Task: estimate the r2SCAN result for cadmium niobium oxide (CdNb₂O₆) (C2/m).
Answer: volume 13.4 Å³/atom